First-principles data

crystal; system; functional; ¹⁴N nuclear quadrupole coupling constant [MHz]; ∫(ρ↑ − ρ↓) dV over the atom's Voronoi cell [electrons]
2H-AlN; Mg-on-Al substitution next to a Mg-on-Al substitution, charge -1, spin 1/2, about Cs symmetry, nucleus: N with 2 Al at 1.86 Å and 2 Mg at 2.07 to 2.14 Å, with the most spin; r2SCAN on HSE06 geometries; 5.19; 0.640